First-principles data

When the reaction 1/2 O2(g) → O(surface) on Ge(111), with one H on each top Ge atom, after adsorbing 1.6 O per nm² (1.25 nm² cell) is calculated with r2SCAN+rVV10 (remark: this method missed its lab check on metals), the avg. reaction energy, zero to current coverage is -2.56 eV and the interval-averaged reaction energy (coverage from 0.8/nm² to the current coverage) is -2.59 eV.

When Ge grain-boundary diffusion in the (11-21)[1-100] symmetric tilt GB of HCP Ru is calculated with r²SCAN (remark: this method missed its lab check), the total activation energy for diffusion along [1-100] is 3.09 eV, the total activation energy for diffusion along [11-2-6] is 3.15 eV, the activation energy in the easiest direction minus the bulk value is -1.36 eV and the minimum Qgb plus segregation energy, relative to lattice diffusion is -2.08 eV.